Computed values

| Crystal | Symmetry | Functional | Result |
|---|---|---|---|
| MoSi2 | Pnma, #62 | r2SCAN meta-GGA | square root of the Fermi-surface average of v_F² 4.06 10⁵ m/s; ħω_p,a 1.41 eV; b-axis plasma frequency 1.37 eV; Drude plasma frequency for E ∥ c 1.66 eV |
| CaFe6Al6 | Immm | r2SCAN meta-GGA | net spin moment 0.9 Bohr magnetons per atom |